ZnO (space group P63mc) with 1.39% Mo occupancy of the Zn sites (5.9×10²⁰ Mo atoms per cm³), neutral dopants in a periodic supercell, lattice constants fixed at the undoped r2SCAN values, 3m site symmetry, without SOC; DFT-r2SCAN (remark: not checked against measurements); CBM weight on Mo 0.8 %; conduction band edge spin splitting (minority minus majority) 0.014 eV
In<sub>2</sub>O<sub>3</sub> (Ia-3) doped with molybdenum to 9.5×10²⁰ cm⁻³ (3.12% of the indium sites), periodic neutral impurity centers of point group -3, first coordination shell of 6 O, pristine r2SCAN lattice vectors, non-SOC calculation; DFT-r2SCAN (remark: not checked against measurements; another form is close in energy, and other methods may prefer it; dopant states pin the Fermi level, so the carrier count is an estimate); CBM weight on Mo 3.4 %; conduction band edge spin splitting (minority minus majority) 0.048 eV